Calculated properties

## amorphous Si₄₀C₄₄H₆₀ (SiC:H, [H] = 42 at.%), one NH3 molecule, TS at the bottleneck of a single cell, center 1.47 Å from the nearest atom of the guest-free glass, closest contact d(H···H) = 1.69 Å
r²SCAN+rVV10 results
remark: the glass is a bond-switching model; a lower path may be missing
net molecular charge (Bader): 0.00 e
max. bond length (molecule): 1.022 Å
maximum displacement magnitude among the glass matrix atoms: 1.28 Å
strain energy of the glass network: 0.46 eV

## densified a-SiO₂, one CH4 molecule, static, min.-energy site, 1 cell, d(center–nearest atom) = 2.84 Å in pristine glass, min. contact d(H···O) = 2.25 Å
r²SCAN+rVV10 results
remark: the glass is a bond-switching model
net molecular charge (Bader): 0.00 e
max. bond length (molecule): 1.089 Å
maximum displacement magnitude among the glass matrix atoms: 0.13 Å
strain energy of the glass network: 0.09 eV

## a-SiCN:H with 39 at.% H (modeled as Si₃₆N₂₂C₂₈H₅₄), one H2 molecule, most stable site in a single supercell, center 2.59 Å from the nearest unperturbed host atom, shortest guest–host distance d(H–H) = 2.61 Å, static
r²SCAN+rVV10 results
remark: the glass is a bond-switching model
net molecular charge (Bader): 0.00 e
molecular bond length: 0.749 Å
maximum displacement magnitude among the glass matrix atoms: 0.03 Å
strain energy of the glass network: 0.00 eV

## Si₄O₅N₂ (amorphous), one HF molecule, static, min.-energy site, 1 cell, d(center–nearest atom) = 2.6 Å in pristine glass, min. contact d(H···N) = 1.62 Å
r²SCAN+rVV10 results
remark: a learned potential made the glass; for the intact gas, which may also react with the glass
net molecular charge (Bader): -0.09 e
molecular bond length: 0.990 Å
maximum displacement magnitude among the glass matrix atoms: 0.14 Å
strain energy of the glass network: 0.13 eV